First-principles data

Compound & Functional & Remark & SD of ε(+2/+1) over sites at the valence band top [eV] & std. dev. over VBM sites of the (+2/+1) CTL above the VBM [eV] \\
\hline
self-trapped-hole peroxide state (q = +2) in amorphous InGaZnO4 quenched at 270 K/ps & HSE06 (relaxed in HSE06) & a learned potential made the glass; not checked against measurements, and a related check on crystals missed; the sites that gave a value needn't be typical & 0.09 & 0.15 \\